Within DFT-r2SCAN, Ba3Bi2S8 (barium bismuth sulfide) (space group P-3m1) is found to have an effective mass of electrons of 0.26 m₀.

Within SevenNet-l3i5 (machine-learned potential), the neutral Ti vacancy (site 3 of 3) in Ti3Ta2Nb2Ru7 intermetallic (space group Pm) (28-site supercell, all Δμ = 0 relative to the elemental phases) is found to have a defect formation energy of 1.98 eV.

A substitutional Zr impurity at the Sc site (site 1 of 2) in YSc3Sb4 (yttrium scandium antimonide) (space group Cmmm) (1/12 substitution) was studied in DFT-r2SCAN, where its mean density of states in a window of roughly ±0.4 eV centred on E_F equals 0.192 states/eV per atom.

A neutral W-on-Ta antisite (site 2 of 2) in Ta2W3MoN6 (space group Cm) (36-atom cell, from the pure elements) was studied in DFT-HSE06 (remark: doubtful: it includes the strain energy of another functional's geometry), where its defect formation energy equals 2.39 eV.

A substitutional Mo impurity at the Ta site in MgSc2TaN4 (magnesium scandium tantalum nitride) (space group P2/m) (1/4 substitution) was studied in DFT-PBEsol, where its substitutional energy equals 1.97 eV.

The (1 0 1) surface plane of BaMn2C2 (barium manganese carbide) (space group I4/mmm) (film thickness 10.2 Å) was studied in DFT-r2SCAN (remark: doubtful: it includes the strain energy of another functional's geometry), where its E_surf equals 1.55 J m-2.

Within DFT-r2SCAN, the (1 0 0) surface plane of AgCd2AlS4 (silver cadmium aluminum sulfide) (space group I-42m) (film thickness 14.3 Å) is found to have an E_surf of 0.70 J m-2.

The (1 0 0) surface plane of Cu2AlBSe4 (space group I-4) (film thickness 10.8 Å) was studied in DFT-r2SCAN, where its electron affinity χ equals 5.11 eV.

Within DFT (LDA), Sb substituting for Si in TaSi2 (space group P3212) (1 in 18) is found to have a mean density of states in a window of roughly ±0.4 eV centred on E_F of 0.303 states/eV per atom.

Within rSCAN, ordered In0.375Ga0.125Al0.5Sb0.375As0.625 (space group Pm) (remark: doubtful: it includes the strain energy of another functional's geometry) is found to have an In3GaAl4Sb8–In3GaAl4As8 mixing energy (Pm endmembers as reference) of 21.03 meV atom⁻¹.

Within DFT-r2SCAN, BaO4 (barium oxide) (space group C2/c) is found to have a cell parameter a of 4.944 Å, a b lattice parameter of 8.434 Å, a c-axis lattice parameter of 6.743 Å, a density ρ of 4.761 g/cc, an average nearest-neighbor distance ⟨d_NN⟩ of 1.606 Å and an interaxial angle β in the conventional cell of 92.71 °.

TaNb7Ru intermetallic (space group Imm2) was studied in DFT-PBEsol, where its formation energy per atom equals -0.11 eV atom⁻¹.

ZrNiCuSi2 (zirconium nickel copper silicide) (space group I-4m2) was studied in r2SCAN+rVV10, where its mean density of states in a window of roughly ±0.2 eV centred on E_F equals 0.259 states/eV per atom.

The (0 0 1) surface plane of MgNb2S4 (magnesium niobium sulfide) (space group Pnnm) (film thickness 6.7 Å) was studied in HISS, where its calculated E_g (direct) equals 0.679 eV.

The (1 1 0) surface plane of TaRu2Fe intermetallic (space group Fm-3m) (film thickness 4.3 Å) was studied in DFT-r2SCAN, where its mean density of states in a window of roughly ±0.2 eV centred on E_F equals 0.779 states/eV per atom, its degree of spin polarisation around E_F equals 3.73 % and its highest spin moment of any atom equals 3.345 Bohr magnetons.

Within DFT-PBEsol, RuOs2P12 (ruthenium osmium phosphide) (space group P-1) is found to have a bulk modulus B_0 of 172 GPa.